Computed values

At the LDA level, N substituting for O (next to 3 Cd and 1 Sn) in CdSnO3 (C2/m) (16.7% N) shows a computed E_gap (HOMO-LUMO) of 0.000 eV.

According to PBEsol, trigonal Zr3CN2 (P-3m1, No. 164) has a ΔH_f of -1.65 eV per atom.